Ca4PdPt (space group No. 15) by r2SCAN -> real part of the dielectric function at 633 nm -8.5, imaginary permittivity ε″ at 633 nm 9.0
Ni6ZnIn (space group No. 123) by r2SCAN -> C11 306 GPa, C12 84.5 GPa, C13 157 GPa, C33 230 GPa, C44 117 GPa, C66 39.9 GPa
Rb6HBr3Cl2 (space group C2/m) by HSE06 -> calculated electronic band gap 4.59 eV
DyNiAl2 (space group No. 63) by r2SCAN -> magnitude of C_Q(Al) 7.77 MHz, highest ν_NQR(Al) 2.32 MHz
SnICl (space group No. 62) by HSE06 -> calculated electronic band gap 3.15 eV
Pb2SnS4 (space group Cmmm) by r2SCAN with spin–orbit coupling -> valence-band spin splitting 0.00 meV, k-linear spin-splitting coefficient of the valence band 0.00 eV Å, CB spin splitting 0.00 meV, k-linear conduction-band spin-splitting coefficient 0.00 eV Å
arsenic dioxide (space group No. 7) by r2SCAN+rVV10 -> valence band DOS mass 2.9 mₑ, effective density of states in the valence band at room temperature 1.2e+20 per cm³, ΔE(VB1–VB2) 0.00 eV
Ta3V8Sn (space group No. 156) by r2SCAN -> n(Ta 5d) per atom summed over filled states 4.1, centroid of the occupied Ta 5d PDOS (E_F = 0) -1.72 eV, n(V 3d) per atom summed over filled states 4.0, centroid of the occupied V 3d PDOS (E_F = 0) -1.42 eV, n(Sn 5s) per atom summed over filled states 1.3, centroid of the occupied Sn 5s PDOS (E_F = 0) -8.58 eV
Cs2Pd4U6S17 (space group No. 128) by r2SCAN -> EFG tensor eigenvalue V_zz for Cs 5.38 ×10²¹ V/m², Cs quadrupolar asymmetry parameter η_Q 0.00, magnitude of C_Q(Cs) 0.446 MHz, highest ν_NQR(Cs) 0.096 MHz
AgAlBr4 (space group P-42c) by r2SCAN+rVV10 -> atomic volume 31.8 Å³/atom
Sr4HfO6 (space group No. 167) by r2SCAN shifted to the HSE06 gap -> ordinary refractive index at 589 nm 1.90, c-axis refractive index at 589 nm 1.94
Zr4In2N (space group No. 141) by r2SCAN -> shear modulus 57.1 GPa, Young's modulus 148 GPa, Poisson ratio (ν) 0.30, ρ 7.38 g cm⁻³, bulk modulus under hydrostatic loading 121 GPa, universal anisotropy factor A_U 0.60
CuTaO3 (space group No. 148) by r2SCAN -> formation energy -2.17 eV/atom
Mg2Ni3Si (space group No. 194) by r2SCAN -> EFG tensor eigenvalue V_zz for Mg -0.84 ×10²¹ V/m², Mg quadrupolar asymmetry parameter η_Q 0.00, magnitude of C_Q(Mg) 4.05 MHz, highest ν_NQR(Mg) 1.22 MHz, EFG tensor eigenvalue V_zz for Ni -2.76 ×10²¹ V/m², Ni quadrupolar asymmetry parameter η_Q 0.91
Na2AgPbCl8 (space group P-1) by r2SCAN+rVV10 -> energy above the convex hull 59 meV/atom, cohesive energy 2.79 eV/atom, ρ 3.49 g cm⁻³, formation enthalpy with spin-orbit coupling -1.183 eV/atom
Cs2NaVO4 (space group No. 11) by r2SCAN -> electron mass 8° off the [101] direction 2.9 mₑ, effective electron mass in the b direction 3.4 mₑ, electron mass 9° off the [10−1] direction 4.5 mₑ